Calculated properties

At the r2SCAN+rVV10 level, defect chalcopyrite HgGa2S4 in I-4 shows an E_f of -0.68 eV atom⁻¹.
At the r²SCAN level, calcium tetraboride in P4/mbm, tetragonal shows a V/N of 10.4 Å^3/atom.
According to HSE06, Y2MoO6 in P212121 has a computed minimum direct energy gap of 3.95 eV.
According to a device simulation on DFT inputs, KSi3As3 in Pbam, orthorhombic (light: 520, lifetime: 1, gap: HSE06, bands: semilocal, electron mobility: 5100, hole mobility: 4300) (remark: with an input set by hand) has a μ_e in the photovoltaic cell of 5100.0 cm2/V·s and a hole mobility in the cell of 4300.0 cm2/V·s.
According to r²SCAN, BaY2ZnO5 in Pnma, orthorhombic has a G-modulus of 68 GPa and a tensile modulus of 175 GPa.
At the DD-RSH-CAM with spin-orbit coupling level, AgInI4 in I-4, tetragonal shows a computed E_g^dir − E_g (DD-RSH-CAM) of 0.00 eV.
At the r²SCAN level, ThCu5Hg in Pnma, orthorhombic (remark: not an altermagnet) shows a maximum spin polarization of the current over all directions of 0.00 %, a largest altermagnetic band splitting of 0.00 eV and a mean altermagnetic band splitting of 0.000 eV.
According to r2SCAN+rVV10, Cu3MoTe4 in P-43m, cubic has a maximum magnetic moment on an individual atom of 0.77 μ_B, a magnetic polarization J of 0.06 T, an absolute value of the spin polarization at E_F of 100 % and a magnetic energy difference ΔE = E_other − E_FM (lowest-energy other order) of 26 meV per magnetic atom.